At the r2SCAN+rVV10 level, the reaction H2O(g) → OH* + H* (dissociative adsorption) at two neighbouring rebonded atoms at a step's foot (bare Si and bare Si) on clean Si(001)-2×1 with rebonded SB steps (4.73 nm² cell) (remark: the steps were kept buckled, though a level form with spins is lower in some methods) shows a O-Si distance at the transition state (a bond that the reaction forms) of 1.82 Å, a H-Si distance at the transition state (a bond that the reaction forms) of 1.94 Å, a O-H distance at the transition state (a bond that the reaction breaks) of 1.20 Å and a lower bound on the transition state's imaginary frequency of 1036 cm-1.
At the r2SCAN+rVV10 level, the ligand transfer F* + Hhfac → hfac* + HF, which hands hfac to a top Si atom (originally bonded to 3 O and 1 F) on α-cristobalite SiO2(101) with 4.9 F per nm² (1.63 nm² cell) shows a O-Si distance at the transition state (a bond that the reaction forms) of 1.72 Å, a H-F distance at the transition state (a bond that the reaction forms) of 1.12 Å, a H-O distance at the transition state (a bond that the reaction breaks) of 1.21 Å, a F-Si distance at the transition state (a bond that the reaction breaks) of 2.00 Å and a lower bound on the transition state's imaginary frequency of 162 cm-1.